First-principles data

When Pt2Nb3Ta5 in #38 is calculated with DFT (r2SCAN), the average distance from Ta to its 14 nearest neighbors is 3.033 angstrom.